formula; case; method; remark; result
free-standing HfO2 slab (parent phase: monoclinic P21/c, orientation: (-111), cation layers: 8); 4 O replaced by 2 F apiece on each surface per 44 Å² cell; LDA on r2SCAN+rVV10 geometries; not checked against measurements; "E_surf (mean of both faces, relative to the crystal and free HF and H2O at 0 K) -1.12 J m⁻²; E_form referenced to monoclinic P21/c bulk and free molecular HF and H2O at 0 K -190.2 meV per cation; surface reaction energy for HF on the bare film, per O swapped for 2 F with H2O eliminated (negative if downhill) -1.708 eV; absolute vacuum-level difference between the two surfaces 0.00 eV"
fluorosilicate glass (SiOF) with 7 atomic percent fluorine (model composition Si36F8O68); reaction Si-O + HF → Si-F + H-O of one molecule with one Si-O bond, one scissile bond of 1.63 Å selected for a low-lying transition state, with 4 O around the target Si and 2 Si around the leaving O, whose other bond is at 132° to it; PBE0-D3(BJ) on r2SCAN+rVV10 geometries; the glass is a bond-switching model; "calculated Γ-point band gap of the cell before the molecule is introduced 8.47 eV; calculated E_g (supercell, Γ, pre-reaction complex) 8.45 eV; calculated band gap E_g of the simulation cell (Γ point, product) 8.37 eV"
α-cristobalite SiO2(101) with an F coverage of 4.9 nm⁻²; ligand transfer F* + SiCl3(CH3) → Cl* + SiFCl2(CH3), which hands Cl to a top Si atom (originally bonded to 3 O and 1 F), 1.63 nm² surface cell; r2SCAN+rVV10; -; "Cl-Si separation at the saddle point (bond formed in the reaction) 2.39 angstrom; Si-F separation at the saddle point (bond formed in the reaction) 1.89 angstrom; r(Si-Cl) at the TS, bond broken 2.43 angstrom; r(F-Si) at the TS, bond broken 1.75 angstrom; ν_imag of the transition state (lower bound) 117 1/cm"
In-Ga-Zn oxide (amorphous, 4:2:3 metal atomic ratio); "Ga atom (bonded to 4 O; 2.19 Å from the defect) at interstitial H (charge -1; as a hydroxyl; nearest metals Ga at 2.2 Å, Zn at 2.2 Å, Ga at 2.5 Å, Zn at 2.6 Å and In at 3.1 Å)"; r²SCAN; "such values missed their lab check; a learned potential made the glass; metals trap two of the electrons, and in HSE06 such forms are almost never as stable as charge +1; includes a lasting rearrangement of the glass"; "nuclear quadrupole coupling constant C_Q of ⁷¹Ga 12.5 MHz; asymmetry η_Q of the quadrupole coupling tensor 0.69"